Simulation summary

crystal	system	method	remark	E_el(TS) − ΣE_el(isolated reactants) for W–O cleavage [kJ/mol]
hydrolytic cleavage of the tungsten–oxygen bond of the WO₃ model compound WO₂(OH)-OWO₂OH facilitated by aqueous NH₃	3 additional explicit water molecules, 1 M etchant, hydrolysis	ωB97M-V/SMD//B3LYP-D4	this method missed its lab check; the vibrations don't confirm a saddle; includes the metal's uptake of water; the metal may hold too few waters; forms with a further bridge, which can be much lower, were left out	-128.9